First-principles data

amorphous InGaZnO4, Ga atom (bonded to 4 O; 3.92 Å from the defect) at an O vacancy holding two H (charge 0; as two H on metals; the missing O was bonded to 2 Ga and 1 Zn; nearest metals Ga at 1.9 Å, Zn at 2.1 Å, Ga at 2.5 Å, Ga at 3.1 Å and Zn at 3.4 Å); LAK on r2SCAN geometries (remark: such values missed their lab check; a learned potential made the glass); quadrupole coupling C_Q of ⁷¹Ga -10.1 MHz